Calculated properties

fluorinated m-ZrO2(-111), F areal density 18.0 × 10¹⁴ cm⁻², reaction Zr(SCH3)* + F* + CH3SH(g) → Zr(SCH3)2* + HF(g) at a top Zr atom (originally bonded to 6 F; already out on the surface, 6.4 Å from its lattice site), rebuilt surface structure, A_cell = 1.33 nm² / ωB97M-V//r2SCAN+rVV10 (remark: not checked against measurements; a state may be metastable; includes a rearrangement of the surface; the surface has many rebuilt forms, and lower ones may exist; the surface is metastable, as it has a lower form) / reaction energy of the ligand's uptake 0.05 eV